DFT results

- TlZn₂PtPd₆ in Cmmm: DFT-r2SCAN magnetic moment 0.00 μB per atom